With PBEsol on HSE06 geometries, we obtain for the gallium-nitrogen pair (GaAs–NAs) in ZB gallium(III) arsenide (charge 0, spin 1, about Cs symmetry, nucleus: As with 4 Ga at 2.45 to 2.52 Å, 3.91 Å from the atom with the most spin, mean of 2 alike) (remark: the ground state is unsure; the isotropic part lacks core polarization; in a test radical the isotropic part was over 25% off the all-electron value) an isotropic ⁷⁵As hyperfine coupling a of 17.1 MHz and an axial ⁷⁵As hyperfine coupling b (A∥ = a + 2b) of 9.64 MHz.